Computed values

RPA+rSE@PBEsol//r²SCAN+rVV10 run on NH3 adsorbed on an α-cristobalite SiO2(101) slab carrying 4.9 NH2 per nm², molecular adsorbate, areal density 0.61 nm⁻² (remark: not checked against measurements; the surface is metastable, as it has a lower form) finished: adsorption energy (negative if bound) = -0.40 eV
PBEsol ΔSCF on r²SCAN+rVV10 geometries run on bare a-InGaZnO4, B atom (in BCl2; bonded to 2 Cl, and to O of the surface) of reacted BCl3 (split into BCl2 (on O and Zn) and Cl (on Ga)), adsorption density 0.86 nm⁻² (remark: its lab check passed, but had no case like this; one small patch, and a learned potential made the glass; other products may be lower) finished: core-level B 1s binding energy (from the vacuum level of the adsorbate-free surface, calibrated to one measured line) = 198.81 eV
B2GP-PLYP-D3(BJ)//ωB97X-D3(BJ) run on gas-phase dissociation Rh(chd) → Rh + chd, chd: 1,3-cyclohexadiene (remark: not checked against measurements; a ground state's spin is unsure; an atom's spin-orbit lowering may be too small) finished: bond dissociation energy at 0 K = 2.15 eV
DFT (r2SCAN) run on a-In-Zn-O (cation ratio In:Zn = 1:3), O atom (bonded to 4 Zn; 3.68 Å from the defect) at interstitial H (charge +1; as a hydroxyl; nearest metals Zn at 2.5 Å, In at 2.6 Å, Zn at 2.6 Å, Zn at 2.6 Å and Zn at 2.6 Å) (remark: such values missed their lab check; a learned potential made the glass) finished: quadrupole coupling C_Q of ¹⁷O = 5.17 MHz, field-gradient asymmetry η = 0.13
PBEsol ΔSCF on r²SCAN+rVV10 geometries run on clean W(110) surface, Mo atom (bonded to 2 O and 2 Cl, and to 2 W of the surface) of intact adsorbed MoO2Cl2, adsorption density 0.88 nm⁻² (remark: not checked against measurements; partly dissociated, with a bond stretched by over 18%; at best metastable, as a reacted form is lower; less sure for a transition metal in a compound) finished: core-level Mo 3d5/2 binding-energy shift (relative to Mo bonded to 2 O and 2 Cl in gaseous MoO2Cl2, after adding the adsorbate-free surface's work function) = -6.10 eV
r²SCAN with HSE06 band edges run on Al7InN8 (space group Cm), Ti(i), ordered alloy, chemical potentials referenced to the elemental phases (remark: a lower state may be missing; an unsure finite-size correction; not checked against measurements) finished: formation energy with Fermi level in mid gap = 3.51 eV, most stable charge with Fermi level in mid gap = 3 e
r²SCAN ΔSCF run on a-In-Zn-O (cation ratio In:Zn = 5:1), O atom (neighbours Zn at 2.03 Å (which has 4 O), In at 2.15 Å (5 O), In at 2.28 Å (5 O), In at 2.32 Å (5 O); 2.6 Å from the defect) at an O vacancy (charge +2; the missing O was bonded to 4 In and 1 Zn; nearest metals Zn at 2.2 Å, In at 2.5 Å, In at 2.6 Å, In at 2.7 Å and In at 2.8 Å) (remark: not checked against measurements; a learned potential made the glass; without the cell's charged background, about 0.2 eV higher per unit of positive charge) finished: core-level O 1s binding-energy shift (relative to its element's mean in the defect-free film) = 0.35 eV
DFT (r2SCAN) run on cobalt disilicide (space group Fm-3m), freestanding 0.71 nm thick membrane with (100) surface orientation, made, 5-atomic-layer slab, Si termination on both surfaces, ordered O overlayer adsorbed on the upper one at a coverage of 7.1 atoms/nm², 300 K, current ∥ [011] (remark: not checked against measurements) finished: ballistic conductance per width = 6.08 G₀/nm, ballistic conductance per cross-sectional area = 0.665 ×10¹⁵ S/m², ratio to the bulk's ballistic conductance per area = 0.832, ratio to the bulk's conductivity (at the same constant relaxation time) = 0.523, ratio to the clean film's ballistic conductance (along the same crystal direction) = 0.848
r²SCAN + Kubo-Greenwood on PBEsol geometries run on titanium monosilicide (space group Pnma), random vacancies on the Ti sublattice, c = 12.0/100 per lattice site, or 24% relative to Ti sites only, static ions, directional average (remark: not checked against measurements; may be somewhat high, as the method gives the perfect crystal a resistivity too; the host has few or slow carriers, so it may be off severalfold) finished: residual resistivity = 206 μΩ cm, residual resistivity per defect concentration = 17 μΩ cm per % of sites
transition-state theory on r²SCAN+rVV10 (no better than guessing on published processes) run on clean C54 TiSi2(001) versus amorphous SiO2 with 4.1 OH groups per nm², initial uptake of tricarbonyl(trimethylenemethane)ruthenium after the inhibitor butanal (100 Pa; a full layer wherever it stays), at 10 Pa precursor (remark: this method missed its lab check on sticking probabilities; first steps on ideal surfaces, not a film's selectivity; one patch of a glass that a learned potential made; the reference surface relaxed to a lower form; the slab has a lower form; this approach missed its lab check on selectivity; uptake on TiSi2(001) is rough) finished: log10 of the uptake rate on TiSi2(001) over that on SiO2 (150 °C) = -20.1
DFT-PBEsol run on Ag_1 on Ru(0001) (remark: the same calculation in r2SCAN+rVV10 missed its lab check on barriers) finished: hopping diffusion barrier in the easiest direction = 0.075 eV
transition-state theory on HSE06-D3(BJ)//r²SCAN+rVV10 run on amorphous Al2O3 with 7.2 OH/nm², MoO2Cl2 adsorbed on a full inhibitor layer of ethanethiol (bound by EtSH + OH* → C2H5S* + H2O; 4.5 per nm²), less one molecule per cell,, lateral cell area 1.11 nm², under 10 Pa of gas (remark: not checked against measurements; one patch of a glass that a learned potential made; the slab has a lower form; with estimated vibrations) finished: log10 of the equilibrium fractional coverage by the intact molecule, ignoring reactions (400 °C) = -4.5